First-principles data

Crystal; Case; Theory; Remark; Result
hydroxylated α-cristobalite SiO2(101) (single silanols, 4.9 OH/nm²); "reaction O-AlH2(NEtMe2)* + NH3 → O-AlH(NH2)(NEtMe2)* + H2 (co-reactant's ligand exchange; following O-H* + AlH3(NEtMe2) → O-AlH2(NEtMe2)* + H2; the grafted Al is bonded to one O of the surface), 1.63 nm² surface cell"; transition-state theory on r²SCAN+rVV10; "this method missed its lab check on barriers; a lower path may exist"; "base-10 logarithm of the forward reaction rate (s⁻¹ per vacant site) for the gaseous reactant at 1 Torr and 100 °C 3.7; base-10 logarithm of the forward reaction rate (s⁻¹ per vacant site) for the gaseous reactant at 1 Torr and 200 °C 3.3; base-10 logarithm of the forward reaction rate (s⁻¹ per vacant site) for the gaseous reactant at 1 Torr and 300 °C 3.0; base-10 logarithm of the forward reaction rate (s⁻¹ per vacant site) for the gaseous reactant at 1 Torr and 400 °C 2.9; log10 of the rate constant (s⁻¹) for reaction from the adsorbed state at 100 °C 4.6; log10 of the rate constant (s⁻¹) for reaction from the adsorbed state at 200 °C 6.1"
β-Si3N4(0001) (NH2: 6.0/nm², NH: 6.0/nm²); "reaction N-TaCl4* + N2H4 → N-TaCl3(NHNH2)* + HCl (co-reactant's ligand exchange; following N-H* + TaCl5 → N-TaCl4* + HCl; the grafted Ta is bonded to one N of the surface; one surface proton has also moved), 1.50 nm² surface cell"; transition-state theory on HSE06-D3(BJ)//r²SCAN+rVV10 with a ωB97M-V cluster correction; "r2SCAN+rVV10 missed its lab check on barriers; a higher saddle may lie on the way; other bonds change too; the products lie above the transition state"; "base-10 logarithm of the forward reaction rate (s⁻¹ per vacant site) for the gaseous reactant at 1 Torr and 200 °C -5.0; base-10 logarithm of the forward reaction rate (s⁻¹ per vacant site) for the gaseous reactant at 1 Torr and 300 °C -4.1; base-10 logarithm of the forward reaction rate (s⁻¹ per vacant site) for the gaseous reactant at 1 Torr and 400 °C -3.4; log10 of the rate constant (s⁻¹) for reaction from the adsorbed state at 100 °C -7.4; log10 of the rate constant (s⁻¹) for reaction from the adsorbed state at 200 °C -3.5; log10 of the rate constant (s⁻¹) for reaction from the adsorbed state at 300 °C -0.9"
Ge(100)-(2×1)-H with singly H-terminated dimer atoms; reaction Ge-H* + AlCl3 → Ge-AlCl2* + HCl (ligand exchange on a hydrogen-ended surface), surface cell area 1.28 nm²; transition-state theory on r²SCAN+rVV10; "not checked against measurements; a higher saddle may lie on the way; other bonds change too; the products lie above the transition state"; "log₁₀ of the rate of crossing the barrier from the gas, per free site, in s⁻¹, at p = 1 Torr and T = 100 °C -4.6; log₁₀ of the rate of crossing the barrier from the gas, per free site, in s⁻¹, at p = 1 Torr and T = 200 °C -3.3; log₁₀ of the rate of crossing the barrier from the gas, per free site, in s⁻¹, at p = 1 Torr and T = 300 °C -2.3; log₁₀ of the rate of crossing the barrier from the gas, per free site, in s⁻¹, at p = 1 Torr and T = 400 °C -1.6; log10 of the rate constant in s⁻¹ from the adsorbed state at 100 °C -4.2; log10 of the rate constant in s⁻¹ from the adsorbed state at 200 °C -0.5"
Si(111), with one F on each top Si atom; "etch step (*Si)2SiF2 + Br2(g) → (*Si)SiBrF2 + *SiBr (Br2 breaking the Si-Si back bond; once the site has reacted with 1 F2), 1.15 nm² cell"; transition-state theory on HSE06-D3(BJ)//r²SCAN+rVV10; "r2SCAN+rVV10 missed its lab check on barriers; a lower path may exist; an adsorbed atom starts beneath the surface"; "base-10 logarithm of the reaction rate in s⁻¹ per unoccupied site, starting from the gaseous reactant at 1 Torr and 25 °C -9.3; base-10 logarithm of the reaction rate in s⁻¹ per unoccupied site, starting from the gaseous reactant at 1 Torr and 250 °C -4.4; base-10 logarithm of the reaction rate in s⁻¹ per unoccupied site, starting from the gaseous reactant at 1 Torr and 600 °C -1.6; log10 of the rate constant in s⁻¹ for reaction from the adsorbed state at 25 °C -2.5; log10 of the rate constant in s⁻¹ for reaction from the adsorbed state at 250 °C 3.8; log10 of the rate constant in s⁻¹ for reaction from the adsorbed state at 600 °C 7.2"
4H-SiC(0001) with a monolayer of OH bonded atop the surface Si atoms, one per Si; reaction O-H* + InMe3 → O-InMe2* + CH4 (first ligand exchange), 0.98 nm² surface cell; transition-state theory on HSE06-D3(BJ)//r²SCAN+rVV10 with a ωB97M-V cluster correction; "r2SCAN+rVV10 missed its lab check on barriers; on the hexagonally stacked one of this polytype's two terraces"; "base-10 logarithm of the forward reaction rate (s⁻¹ per vacant site) for the gaseous reactant at 1 Torr and 100 °C 0.4; base-10 logarithm of the forward reaction rate (s⁻¹ per vacant site) for the gaseous reactant at 1 Torr and 200 °C 0.2; base-10 logarithm of the forward reaction rate (s⁻¹ per vacant site) for the gaseous reactant at 1 Torr and 300 °C 0.1; base-10 logarithm of the forward reaction rate (s⁻¹ per vacant site) for the gaseous reactant at 1 Torr and 400 °C 0.0; log10 of the rate constant (s⁻¹) for reaction from the adsorbed state at 100 °C 5.0; log10 of the rate constant (s⁻¹) for reaction from the adsorbed state at 200 °C 6.5"